Simulation summary

Task: estimate the DFT (r2SCAN) result for V2GaC (space group P63/mmc) (r2SCAN structure).
Answer: a-axis ρ₀λ figure of merit in the constant-mean-free-path approximation 9.90 ×10⁻¹⁶ Ω m², resistivity–mean free path product for transport along c, constant-λ approximation 19.2 ×10⁻¹⁶ Ω m² and ρ×λ figure of merit (constant mean free path, from the isotropic average of the conductivity tensor) 11.8 ×10⁻¹⁶ Ω m²

Q: What does scalar-relativistic r²SCAN give for a single gas-phase pair of neutral Sn and La atoms (unrestricted formalism, lowest electronic state obtained) (remark: spin-contaminated, so the true ground state's may differ)?
A: The number of unpaired electrons (n$_{α}$ − n$_{β}$) at r = 0.6 Å is 1 and the number of unpaired electrons (n$_{α}$ − n$_{β}$) at r = 0.7 Å is 1.

Task: estimate the B3LYP-D4/C-PCM result for the second transition state (TS2) on the pathway in which HF$_{2}$⁻ attacks SiF$_{3}$-OSi(OH)F$_{2}$ (a cluster representing SiO$_{2}$) in water and breaks its Si–O bond (3 further explicit waters, etchant at 1 mol/L, associative path; at this point: Si-F forms and H transfer).
Answer: distance between the central Si and the leaving O 1.689 Å, absolute value of the imaginary frequency 47 cm^-1, Si···F distance for the bond being formed 2.679 Å and angle of the bond being formed to the leaving-group bond 78 °

Task: estimate the r²SCAN+rVV10 result for o-HfO$_{2}$ (Pca2₁, polar) with 3.12% of O sites vacant and uncompensated ((111)-oriented film, -2% biaxial strain, Hf$_{32}$O$_{62}$ supercell).
Answer: V per cation 32.13 Å³, mean displacement of the anions along the polar axis from the cubic fluorite positions 0.317 Å and mean in-plane stress (tensile positive) -9.0 GPa

Q: What does r²SCAN+rVV10 give for GeH4 adsorbed on Si0.5Ge0.5(100)-(2×1), with one H on each dimer atom (coverage 0.82 per nm², intact) (remark: one random arrangement of the alloy)?
A: The energy cost of deforming the surface to its adsorbed geometry is 0.00 eV, the adsorbate contribution to the deformation energy is 0.00 eV, the adsorbate-slab interaction energy, excluding deformation energies is -0.21 eV, the nonlocal vdW term of the adsorption energy is -0.15 eV, the ΔE$_{ZPE}$ on adsorption is 0.03 eV and the maximum adsorbate vibrational wavenumber (harmonic approximation) is 2168 cm^-1.

Task: estimate the scalar-relativistic Hartree-Fock result for an isolated pair of neutral Se and Xe atoms (lowest electronic state found, head-on collision, by centre-of-mass energy) (remark: not checked against measurements).
Answer: minimum approach distance at an energy of 1000 eV 0.683 Å and minimum approach distance at an energy of 3000 eV 0.4788 Å

Q: What does r²SCAN ΔSCF on r²SCAN+rVV10 geometries give for a Cl atom (bonded to Zr; one of 2 alike) of intact adsorbed ZrCl4 on Ir(111) surface with a 1/4 ML (2×2) oxygen overlayer in fcc hollow sites (θ = 0.98 nm⁻²) (remark: its lab check passed, but had no case like this)?
A: The Cl 2p3/2 core-electron binding energy (CEBE) from E$_{F}$ on a scale anchored to one measured line is 197.86 eV.

Q: What does RPBE give for Te diffusion in bulk fcc Ag (remark: the same calculation in r2SCAN missed its lab check)?
A: The activation energy for diffusion (including any defect formation energy) is 0.99 eV.

Q: What does harmonic transition-state theory on rev-vdW-DF2 give for the reaction Si2H6* → SiH3SiH2* + H* on Ru/Si-terminated CsCl-type RuSi(110) (remark: this method missed its lab check on barriers; a bond is so stretched that an adsorbate may be little more than its pieces; it probably has a faster way to split)?
A: The log10 of the reverse reaction rate per site in s⁻¹ at unit coverages and 300 °C is 10.5.

Q: What does PBE0-D3(BJ)/SMD//B3LYP-D4 give for aqueous silicon–hydrogen bond oxidation in the SiH(SiH$_{3}$)$_{2}$–H cluster model of Si with HO$_{2}$⁻ as the oxidant (1 further explicit water, etchant at 1 mol/L, multistep oxidation) (remark: this method missed its lab check; with so few waters the separated reactants lie too high, so the etchant seems too reactive)?
A: The Gibbs free energy barrier at 25 °C (largest rise from the reactants or any preceding minimum) is 55.4 kJ mol⁻¹ and the log10 of the Eyring rate constant per bond (s⁻¹) at 25 °C and 1 M etchant is 3.1.

Task: estimate the B3LYP-D4/C-PCM result for the aqueous cleavage of the Si-As bond of SiH2(OH)-AsH2 (a cluster model of arsenic-doped silicon) by F⁻ (3 extra explicit H2O, [etchant] = 1 M, associative pathway) (remark: this method missed its lab check).
Answer: increase in Gibbs energy at 25 °C across the pair of points setting the barrier in ωB97M-V 57.0 kJ mol⁻¹

Task: estimate the HSE06 on r²SCAN geometries result for a Zn atom (bonded to 3 O; 2.64 Å from the defect) at interstitial H (charge +1; as a hydroxyl; nearest metals Zn at 2.4 Å, Ga at 2.5 Å, Zn at 2.6 Å, Zn at 2.8 Å and Zn at 2.9 Å) in amorphous In-Ga-Zn-O (In:Ga:Zn = 1:3:6) (remark: such values missed their lab check; a learned potential made the glass).
Answer: ⁶⁷Zn quadrupolar coupling constant C_Q 58.1 MHz

Task: estimate the rev-vdW-DF2//r²SCAN+rVV10 result for bis(ethylcyclopentadienyl)ruthenium adsorbed on methylated a-SiO$_{2}$ (SiOCH model) with 2.8 Si-CH$_{3}$ and 1.4 OH per nm² (1.45 nm² periodic slab model) (remark: not checked against measurements; one patch of a glass that a learned potential made; the slab may have a lower form).
Answer: adsorption energy for molecular (undissociated) adsorption, negative if favorable -0.77 eV

Task: estimate the DFT (r2SCAN) result for oxygen vacancy (V_O) in amorphous indium gallium oxide with In:Ga = 1:1 (remark: a learned potential made the glass; probably too shallow; leaves out levels buried in the valence band; some of its traps are shallow in r2SCAN, and may ionise in a larger cell).
Answer: inter-site standard deviation of the occupied defect-state Kohn-Sham eigenvalue, charge 0 0.34 eV

Q: What does r²SCAN on r²SCAN+rVV10 geometries give for the reaction Si-C + HF → Si-F + H-C of one molecule with one Si-C bond in amorphous SiC:H with a hydrogen content of 42 at.% (simulation cell Si$_{40}$C$_{44}$H$_{60}$) (3 typical bonds, averaged) (remark: the same calculation in r2SCAN+rVV10 missed its lab check on reaction energies; the glass is a bond-switching model)?
A: The net reaction energy E$_{rxn}$ (reference: molecule in vacuum and empty glass matrix, negative values favorable) is -0.15 eV.

Q: What does DFT (r2SCAN) give for Si substituting for Co at the coincidence interface of B20 CoSi(001) with Ta-terminated WC-type TaN(0001) (single antisite per 1.54 nm², domain-matched 8:21 in surface cells, rotated 0°, residual strain of -0.5% and -1.5% in the TaN) (remark: this method missed its lab check; an idealized interface, with no sites tried inside the TaN; the host has moments that may be an artifact; the interface was relaxed in a higher electronic state; the conductor would break within itself first)?
A: The negative of the Rice–Wang embrittling potency for an antisite atom on the CoSi fracture surface is -0.55 eV and the antisite-induced change in the work of separation per area, CoSi fracture surface is -0.06 J m⁻².